When stibnite antimony(III) sulfide is calculated with G₀W₀@r²SCAN (with r²SCAN's spin-orbit coupling added), the computed G0W0+SOC direct band gap is 1.93 eV and the lowest direct bandgap relative to the fundamental bandgap (one-shot GW with spin-orbit interaction) is 0.07 eV.

When Bi2O2(TeO3) (Aem2) is calculated with G₀W₀@r²SCAN (with r²SCAN's spin-orbit coupling added), the computed G0W0+SOC direct band gap is 3.74 eV and the lowest direct bandgap relative to the fundamental bandgap (one-shot GW with spin-orbit interaction) is 0.00 eV.

We ran G₀W₀@r²SCAN (with r²SCAN's spin-orbit coupling added) on Tl2SeS (Fmmm) and found that its computed G0W0+SOC direct band gap is 1.37 eV and its lowest direct bandgap relative to the fundamental bandgap (one-shot GW with spin-orbit interaction) is 0.45 eV.

When BaBS3 (P1) is calculated with G₀W₀@r²SCAN (with r²SCAN's spin-orbit coupling added), the computed G0W0+SOC direct band gap is 3.21 eV and the lowest direct bandgap relative to the fundamental bandgap (one-shot GW with spin-orbit interaction) is 0.03 eV.

When wurtzite gallium(III) nitride is calculated with G₀W₀@r²SCAN (with r²SCAN's spin-orbit coupling added), the computed G0W0+SOC direct band gap is 3.50 eV and the lowest direct bandgap relative to the fundamental bandgap (one-shot GW with spin-orbit interaction) is 0.00 eV.

When Ag$_{2}$BeSiS$_{4}$ (I$\bar{4}$) is calculated with G₀W₀@r²SCAN (with r²SCAN's spin-orbit coupling added), the computed G0W0+SOC direct band gap is 3.70 eV and the lowest direct bandgap relative to the fundamental bandgap (one-shot GW with spin-orbit interaction) is 0.14 eV.

When MgCd$_{3}$S$_{4}$ (P$\bar{4}$3m) is calculated with G₀W₀@r²SCAN (with r²SCAN's spin-orbit coupling added), the computed G0W0+SOC direct band gap is 3.10 eV and the lowest direct bandgap relative to the fundamental bandgap (one-shot GW with spin-orbit interaction) is 0.00 eV.

We ran G₀W₀@r²SCAN (with r²SCAN's spin-orbit coupling added) on Lu2CdSe4 (Fd-3m) and found that its computed G0W0+SOC direct band gap is 1.88 eV and its lowest direct bandgap relative to the fundamental bandgap (one-shot GW with spin-orbit interaction) is 0.00 eV.

When AgCd$_{2}$InS$_{4}$ (Pmn2$_{1}$) is calculated with G₀W₀@r²SCAN (with r²SCAN's spin-orbit coupling added), the computed G0W0+SOC direct band gap is 1.97 eV and the lowest direct bandgap relative to the fundamental bandgap (one-shot GW with spin-orbit interaction) is 0.00 eV.

When Zr3WN6 (Cmc21) is calculated with G₀W₀@r²SCAN (with r²SCAN's spin-orbit coupling added), the computed G0W0+SOC direct band gap is 2.84 eV and the lowest direct bandgap relative to the fundamental bandgap (one-shot GW with spin-orbit interaction) is 0.31 eV.

We ran G₀W₀@r²SCAN (with r²SCAN's spin-orbit coupling added) on Mg5TeSe4 (I-4m2) and found that its computed G0W0+SOC direct band gap is 3.66 eV and its lowest direct bandgap relative to the fundamental bandgap (one-shot GW with spin-orbit interaction) is 0.00 eV.

When HgZnSe2 (P-4m2) is calculated with G₀W₀@r²SCAN (with r²SCAN's spin-orbit coupling added), the computed G0W0+SOC direct band gap is 0.83 eV and the lowest direct bandgap relative to the fundamental bandgap (one-shot GW with spin-orbit interaction) is 0.00 eV.